Calculations on PtAgCuAl in Pmmm with PET-OMat-S (machine-learned potential) yield an enthalpy of formation of -0.37 eV atom⁻¹. With DFT-r2SCAN, we obtain for trigonal TiWS3Se in P3m1 (remark: doubtful: it includes the strain energy of another functional's geometry) an enthalpy of formation of -1.05 eV atom⁻¹.